Simulation summary

RPBE//rev-vdW-DF2 gives dissociation of adsorbed SiBr2I into SiBr2* and I* on Si-terminated TaSi2(10-12) an Ea from the adsorbed reactant of 0.11 eV.
rev-vdW-DF2//r2SCAN+rVV10 predicts that the reaction H* + H* → H2(g) (recombinative desorption) at neighbouring atoms of two dimers in one row (Ge-H and Ge-H) on otherwise clean Si(001)-2×1, with its top three layers of Ge (lateral cell area of 2.36 nm²) (remark: not checked against measurements; a state with two lone dangling bonds may have a lower, spin-polarized form) has a net reaction energy to the desorbed, separated products of 0.58 eV and an E_rxn, adsorbed final state, no desorption of 0.74 eV.
r2SCAN+rVV10 predicts that an unsupported ultrathin film of rutile-phase TiO2 (P42/mnm) consisting of 6 cation planes parallel to (101) (2×1 supercell, 1 H2O adsorbed on each surface per 50 Å² cell) (remark: not checked against measurements) has a cation Bader charge averaged over cation layer 1 on both sides (layer 1 = outermost) of 2.30 e, a cation Bader charge averaged over cation layer 2 on both sides (layer 1 = outermost) of 2.35 e and a cation Bader charge averaged over cation layer 3 on both sides (layer 1 = outermost) of 2.36 e.
r2SCAN+rVV10//rev-vdW-DF2 gives CH2CHC(O)CHCHCCH(ads) → CHCHC(O)CHCHCCH(ads) + H(ads) on the Mo(110) surface (remark: not checked against measurements) a ΔE_rxn (species adsorbed separately) of -0.67 eV.
HISS + transition-state theory with r2SCAN prefactors predicts that H_i in a-In-Ga-Zn-O (In:Ga:Zn = 3:1:2) (site-averaged value) (remark: a learned potential made the glass; not checked against measurements; in r2SCAN it would probably ionise first at some sites) has a log10 of the hop rate (s⁻¹) for the lowest-barrier H jump between metal atoms, charge state -1, 100 °C of 1.0, a log10 of the hop rate (s⁻¹) for the lowest-barrier H jump between metal atoms, charge state -1, 250 °C of 4.5 and a log10 of the hop rate (s⁻¹) for the lowest-barrier H jump between metal atoms, charge state -1, 400 °C of 6.4.
rev-vdW-DF2 gives a 5-layer stack of WS2 in AbA BcB CbC BaB AcA stacking (bottom-up stacking notation, uppercase anions) (remark: not checked against measurements) a lattice constant set equal to that of the freestanding monolayer of 3.170 Å, a binding energy per interface between layers of 22.63 meV/Å^2, a potential step ΔV (upper minus lower vacuum) of -183.4 mV and a vertical 2D polarization (up is positive) of -1.624 pC/m.
transition-state theory on r2SCAN-D4//PBE0-D3(BJ) gives the gas-phase reaction BiH2(NEtMe) → BiH + HNEtMe (remark: not checked against measurements; the products need a change of spin) a log10[k∞(200 °C)/s⁻¹] of -0.6, a log10[k∞(300 °C)/s⁻¹] of 1.8 and a log10[k∞(400 °C)/s⁻¹] of 3.5.
ωB97M-V/SMD//B3LYP-D4 predicts that the aqueous cleavage of the Ge-Ge bond of GeH(GeH3)F-GeH3 (a cluster model of germanium) by water (3 further explicit waters, in pure water, associative path) (remark: this method missed its lab check; ωB97M-V's barriers for Ge and SiGe are far above those from measured etch rates) has an in vacuo electronic energy contribution to the free energy of activation at 25 °C of 154.0 kJ/mol, a continuum solvation contribution to the Gibbs energy of activation at 25 °C of -47.3 kJ/mol, a zero-point energy contribution to the Gibbs free energy of activation at 25 °C of -8.7 kJ/mol, a finite-temperature enthalpy correction to the Gibbs free energy barrier (without ZPVE) at 25 °C of -0.3 kJ/mol and an entropic barrier −TΔS‡ at 25 °C of 44.8 kJ/mol.
scalar-relativistic CCSD(T) predicts that an isolated neutral O–Te atom pair (pair energy minus the sum of the isolated-atom energies, lowest state found) (remark: not checked against measurements) has a potential energy of interaction with the atoms 0.2 Å apart of 7706.9 eV, a potential energy of interaction with the atoms 0.25 Å apart of 4751.8 eV, a potential energy of interaction with the atoms 0.3 Å apart of 3126.5 eV, a potential energy of interaction with the atoms 0.35 Å apart of 2178.4 eV, a potential energy of interaction with the atoms 0.4 Å apart of 1574.6 eV and a potential energy of interaction with the atoms 0.45 Å apart of 1151.9 eV.
DFT-PBEsol gives the Ruddlesden-Popper phase Ca3Ti2O7 (vanishing stress tensor) (remark: not checked against measurements) an energy relative to 2 perovskite CaTiO3 + 1 rock-salt CaO of 87.0 meV per formula unit.
DFT-PBEsol gives wz-ZnO with a cation-site Mg concentration of 66.7% ((0001) thin film under +2% biaxial strain, one quasirandom Mg32Zn16O48 supercell, monodomain state) (remark: not checked against measurements) a piezoelectric tensor component e33 of 2.24 C/m2, a piezoelectric tensor component e31 of -0.65 C/m2, a piezoelectric tensor component e15 of -0.33 C/m2 and a clamped-film piezoelectric coefficient e31,f of -2.97 C/m2.
r2SCAN ΔSCF on r2SCAN+rVV10 geometries predicts that a C atom (in a molecule with no bond to the surface; bonded to 2 H, O and C; one of 3 alike) of intact adsorbed (3-aminopropyl)triethoxysilane on amorphous SiO2 with a surface Si-CH3 density of 4.1 nm⁻² (coverage 0.69 × 10¹⁴ cm⁻²) (remark: not checked against measurements; one small patch, and a learned potential made the glass) has a core-level C 1s binding-energy shift (relative to C bonded to 2 H, O and C in gaseous APTES) of -0.20 eV, an initial-state part of the C 1s shift (relative to C bonded to 2 H, O and C in gaseous APTES) of 0.34 eV and a final-state (screening) part of the C 1s shift (relative to C bonded to 2 H, O and C in gaseous APTES) of -0.54 eV.